First-principles data

Compound & Symmetry & Method & ΔE$_{f}$ [eV per atom] \\
\hline
KNbB2O6 & Pmn21 & r²SCAN & -2.7 \\